Computed values

[DD-PBE0] hydrogen interstitial (H_i) in a-InGaZnO4 quenched at a rate of 270 K/ps, 168-atom supercell, sample 3 (remark: a learned potential made the glass; the activation energy is too high, to judge by measurements): macroscopic migration barrier, highest saddle on the easiest long-range path minus deepest-site energy, q = +1 = 1.59 eV